Compound & Space group & Theory & Excess enthalpy over a mechanical mixture of Cmcm CaSc₂O₄ and Cmcm CaIn₂O₄ [meV/atom] \\
\hline
Ca₂Sc₃InO₈ & Cm & HSE06 & 7.858 \\